First-principles data

Q: What does r2SCAN+rVV10 give for a surface Pt atom (bonded to 9 Pt, and to O of the adsorbate; level with the adsorbate-free surface's top heavy atom; one of 2 alike) beside intact adsorbed OH on clean Pt(111) (adsorption density 0.94 nm⁻²)?
A: The shortest Pt-Pt bond distance is 2.69 Å, the max. Pt-Pt bond distance is 2.95 Å and the r(Pt_surf–O_ads) is 2.13 Å.